compound & symmetry & case & theory & remark & result & experiment \\
\hline
ilmenite LN & - & Co at the Li position (CoLi), doped with 25% cobalt & HSE06 & doubtful & calculated widest gap near the Fermi level 1.459 eV & undoped LiNbO3 (R3c): optical gap 3.79 eV \\
CCOC & #139 & - & MACE-MPA-0 (machine-learned potential) & - & formation energy -2.17 eV/atom & - \\
BaInGaO$_{4}$ & #74 & - & PBEsol+D3 & - & mean electron effective mass 0.27 m_e & - \\
Cs$_{2}$Zn$_{2}$STe$_{2}$ & #12 & (010) slab, slab thickness = 11.0 Å & HSE06 & - & surface energy 0.21 J/m2 & - \\
Ti$_{4}$FeNi & #123 & - & r2SCAN & - & lattice constant a 2.979 Å; lattice constant c 9.613 Å; density 5.956 g/cm³; mean distance to the nearest neighbour 2.581 Å; shortest distance between two atoms 2.561 Å & - \\
AlB2-type tantalum diboride & - & (11$\bar{2}$0) slab, slab thickness = 4.6 Å & LDA & - & calculated band gap 0.00 eV & bulk TaB2 (P6/mmm): band gap 0 eV (metallic, no gap) \\
Mg2CdZn2Se5 & I-4m2 & (100) surface, 4.1 Å film & r2SCAN & - & electron affinity 3.30 eV & - \\
HfZrS$_{2}$Te$_{2}$ & - & Ti at the Hf position (TiHf) in a sheet, on 1 of 6 sublattice sites & r2SCAN & - & substitution energy 0.69 eV & - \\
indium monobismuthide & - & slab cut parallel to the (010) plane, thickness ≈ 8 Å, indices referred to the ordered cell & HSE06 & doubtful & density of states within about 0.2 eV of the Fermi level 0.486 states/eV per atom & - \\
ScAgGe & #189 & - & r2SCAN+SOC & - & calculated band gap 0.00 eV & - \\
Zn$_{2}$SnSiN$_{4}$ & #31 & Bi at the Si position (BiSi), on 1 of 4 sublattice sites & r2SCAN & - & net spin moment of the cell 0.926 μB; largest spin moment on one atom 0.180 μB & - \\
HfTi4Te10 & P-3m1 & neutral Ti-on-Te antisite (site 4 of 5), 45-atom cell & rVV10 & - & density of states within about 0.4 eV of the Fermi level 0.703 states/eV per atom & - \\
TiCu$_{4}$ZnAl$_{2}$ & #123 & Au at the Zn position (AuZn), on 1 of 4 sublattice sites & SG4 & doubtful: it includes the strain energy of another functional's geometry & substitution energy 0.08 eV & - \\
Mo$_{2}$As$_{3}$ & #11 & (001) slab, slab thickness = 8.6 Å & HSE06 & - & calculated band gap 0.00 eV & - \\
Co$_{3}$Ni & #221 & (111) slab, slab thickness = 10.0 Å & HSE06 & doubtful: the cells may be in different spin or electronic states, so their differences needn't come from the stated change & net magnetic moment 1.62 μB/atom & - \\
Sc$_{2}$IrAl & #225 & Ta at the Sc position (TaSc), on 1 of 16 sublattice sites & HSE12s & - & density of states within about 0.4 eV of the Fermi level 0.282 states/eV per atom & - \\
scheelite-type barium tungsten oxide & - & Ni at the W position (NiW), on 1 of 8 sublattice sites & r2SCAN & - & net spin moment of the cell 4 μB; largest spin moment on one atom 1.530 μB & - \\
Sn$_{6}$TeS$_{8}$ & #8 & - & LDA & doubtful: it includes the strain energy of another functional's geometry & energy of mixing from Sn2Te3 and Sn2S3 in the R-3m structure 2.035 meV/atom & - \\
ZrTi3C2Se2 & P3m1 & neutral Se interstitial, 32-atom cell & r2SCAN & - & largest shift of a host atom 1.279 Å & - \\
La2CoAl8 & Cmmm & Ga substituting for Al (site 3 of 3), 1 in 24 & PBEsol & - & substitution energy -0.05 eV & - \\
MgSc$_{2}$Ge$_{2}$ & #127 & (101) slab, slab thickness = 12.0 Å & LDA & doubtful: it includes the strain energy of another functional's geometry & surface energy 1.70 J/m2 & - \\
monoclinic Lu2O3 & C2/m & - & HISS & - & calculated band gap 6.50 eV & Lu2O3 (cubic, Ia-3): band gap 5.8 eV \\
Mg$_{3}$Zn$_{4}$S$_{7}$ & #8 & neutral vacancy on the Zn sublattice (VZn) (site 2 of 4), supercell size: 42 atoms & DSH & - & calculated widest gap near the Fermi level 3.137 eV; net spin moment of the cell 2 μB; largest spin moment on one atom 0.406 μB & - \\
Sr$_{2}$ScNbO$_{6}$ & #14 & Cl at the O position (ClO) (site 2 of 3), on 1 of 24 sublattice sites & DD-RSH-CAM & doubtful: the result may have an error that comes from the set-up or the analysis & calculated widest gap near the Fermi level 5.017 eV & - \\
CaCo$_{2}$P$_{2}$ & #129 & - & HISS & - & density of states within about 0.2 eV of the Fermi level 0.266 states/eV per atom & - \\
Ba$_{2}$TaAs$_{3}$ & #63 & neutral As on the Ta site (AsTa), supercell size: 24 atoms, reference: pure elements & r2SCAN+D3(BJ)-ATM & - & formation energy 3.07 eV & - \\
SrIrNiSb2 & - & (100) film, about 11 Å thick (on the ordered crystal's own axes), with Rh for the outermost Ir & HSE06 & - & density of states within about 0.2 eV of the Fermi level 0.482 states/eV per atom & - \\
SnSi$_{6}$C$_{2}$Ge$_{5}$ & #160 & Pb at the Si position (PbSi) (site 5 of 6), on 1 of 18 sublattice sites & HSE06 & - & substitution energy 1.55 eV & - \\
Pt$_{5}$Ag$_{6}$ & - & slab cut parallel to the (100) plane, parent-cubic {211} orientation, thickness of about 9 Å, with replacement of the outermost platinum by gold & PBEsol & - & density of states within about 0.2 eV of the Fermi level 0.432 states/eV per atom & - \\
Ba$_{2}$PtGa & #160 & (11$\bar{2}$0) slab, slab thickness = 6.7 Å & MVS & - & work function 2.30 eV & - \\
MgSnSb$_{2}$ & #122 & Ga at the Sn position (GaSn), on 1 of 10 sublattice sites & HSE06 & doubtful: the k-mesh, or the interpolation on it, may be too coarse & calculated widest gap near the Fermi level 1.003 eV & - \\
NiCu$_{2}$Zn$_{3}$ & #164 & neutral Ni on the Zn site (NiZn) (next to 5 Cu and 3 Ni), supercell size: 36 atoms & PBEsol & - & density of states within about 0.4 eV of the Fermi level 0.385 states/eV per atom & - \\